DFT results

CsBr (110)/GdInO₃ (101̄0) interface
functional: r²SCAN+rVV10
work of separation W_sep: 0.60 J/m²
d_min (film–substrate): 2.90 Å
interface dipole barrier: -0.35 eV

P4/mmm Ba2Nb5O9(001) on Fm-3m Ca(100)
functional: r²SCAN+rVV10
work of separation W_sep: 1.59 J/m²
d_min (film–substrate): 2.31 Å
interfacial contact potential: 0.26 eV